Calculated properties

## Mo(110)/a-Al₂O₃/Mo(110) MIM structure with 6.2 added oxygen atoms per nm², O atom (bonded to 1 Al at 1.81 Å and 2 Mo at 1.97 to 2.06 Å; 2.5 Å from the defect's centre; 1.3 Å outside the electrode's outer plane) at a Mo vacancy (0.3 Å outside the electrode's outer plane) in a stack
r²SCAN results
remark: one small model of the interface; the stack has a lower, rebuilt form
O Bader charge (ground state): -1.32 e

## hydroxyl-covered monoclinic HfO₂(-111) with OH densities of 2.3 nm⁻² (terminal) and 2.3 nm⁻² (bridging), surface O atom (bonded to 2 Hf, and to C of the adsorbate; 0.6 Å below the adsorbate-free surface's top heavy atom) beside intact adsorbed hexafluorobutadiene, coverage 0.76 per nm²
r²SCAN on r²SCAN+rVV10 geometries results
remark: a bond of the surface opens
O Bader charge (ground state): -1.29 e
Q_Bader of O (final state, incl. core-hole charge): -0.75 e

## Ru(0001)-p(2×2)-O (θ = 1/4, hcp sites), surface O atom (bonded to 3 Ru, and to Hf of the adsorbate; 0.2 Å above the adsorbate-free surface's top heavy atom) beside the adsorbed product of the step Hf(NMe2)4 → Hf(NMe2)3* + NMe2*, coverage 0.99 per nm²
r²SCAN on r²SCAN+rVV10 geometries results
remark: the product may have lower forms
O Bader charge (ground state): -1.05 e
Q_Bader of O (final state, incl. core-hole charge): -0.74 e

## bixbyite indium oxide (space group Ia-3), vacancy-tin pair (V(In)–Sn(In)), charge -2, on the In site with 6 O at 2.18 Å and the In site with 6 O at 2.13 to 2.23 Å, atom: O with 3 In at 2.04 to 2.12 Å, 2.5 Å from the defect
r²SCAN results
net Bader charge on O in the ground state: -1.25 e
change in O Bader charge relative to the perfect crystal: 0.04 e

## α-cristobalite SiO₂(101) surface with 4.9 single silanol groups per nm², surface O atom (bonded to Si, and to Hf of the adsorbate; 0.4 Å below the adsorbate-free surface's top heavy atom) beside the adsorbed product of the step O-Hf(C5H5)(NMe2)2* + O3 → O-Hf(NMe2)2(C5H5O3)* (earlier: HfCp(NMe2)3 binds at O-H and loses NMe2 as HNMe2), coverage 0.61 per nm²
r²SCAN on r²SCAN+rVV10 geometries results
remark: the product may have lower forms
O Bader charge (ground state): -1.48 e
Q_Bader of O (final state, incl. core-hole charge): -0.84 e

## sapphire (alumina), carbon in an interstitial position (Cᵢ), charge +2
r²SCAN results
remark: metastable, as the same atoms form a lower defect
Bader atomic charge at a single O site (distance to defect centre: 3.9 Å): -1.67 e
Bader atomic charge at a single O site (distance to defect centre: 4.1 Å): -1.67 e

## monoclinic gallium oxide, gallium-indium pair (Gaᵢ–In(Ga)), charge +1, on the Ga site with 6 O at 1.94 to 2.07 Å
r²SCAN results
O Bader charge (mean of 2 atoms, 3.1 Å from defect centre): -1.30 e
Bader atomic charge at a single O site (distance to defect centre: 3.3 Å): -1.31 e
Bader atomic charge at a single O site (distance to defect centre: 3.4 Å): -1.29 e
Bader atomic charge at a single Ga site (distance to defect centre: 3.4 Å): 1.90 e
Bader atomic charge at a single O site (distance to defect centre: 3.6 Å): -1.31 e
Bader atomic charge at a single Ga site (distance to defect centre: 3.7 Å): 1.88 e

## IGZO (space group P2/m), magnesium-hafnium pair (Mg(Zn)–Hf(In)), Ga and Zn ordered in rows, charge +1, on the In site with 6 O at 2.17 to 2.23 Å, atom: O with 1 Ga at 1.88 Å, 1 Mg at 1.98 Å, 1 Zn at 2.01 Å and 1 Hf at 2.33 Å, 2.0 Å from the defect
r²SCAN results
net Bader charge on O in the ground state: -1.38 e
change in O Bader charge relative to the perfect crystal: -0.08 e

## TaC (space group Fm-3m), O trapped at a vacancy of C, O next to 6 Ta
r²SCAN results
net Bader charge of oxygen: -1.43 e
V_Bader(O): 11.0 Å^3

## hydroxylated monoclinic ZrO₂(-111) surface (4.5 bridging OH/nm²), O atom (in CHO2; bonded to C, and to Zr of the surface; one of 2 alike) of reacted HCOOH (split into CHO2 (on Zr) and H (on O)), coverage 0.75 per nm²
r²SCAN on r²SCAN+rVV10 geometries results
remark: other products may be lower
O Bader charge (ground state): -1.23 e
Q_Bader of O (final state, incl. core-hole charge): -0.71 e
core-hole-induced increase in the adsorbate's Bader electron count (overestimates CT): 0.21
initial-state O 1s CLS range over like atoms (max − min): 0.14 eV

## hydroxylated wurtzite ZnO(0001), with 5.6 bridging OH per nm², O atom (in C2H5O3Zn; bonded to C and O) of the adsorbed product of the step O-ZnEt* + O3 → O-Zn(OOOEt)* (earlier: ZnEt2 binds at O-H and loses Et as C2H6), coverage 0.92 per nm²
r²SCAN on r²SCAN+rVV10 geometries results
remark: the slab has an unscreened polarization field; the product may have lower forms
O Bader charge (ground state): -0.64 e

## bare tetragonal SrTiO3(001), SrO-ended, surface O atom (bonded to 2 Ti and 4 Sr; 2.0 Å below the surface's top heavy atom; one of 16 alike)
r²SCAN on r²SCAN+rVV10 geometries results
remark: the real surface's full reconstruction is left out
O Bader charge (ground state): -1.33 e
Q_Bader of O (final state, incl. core-hole charge): -0.83 e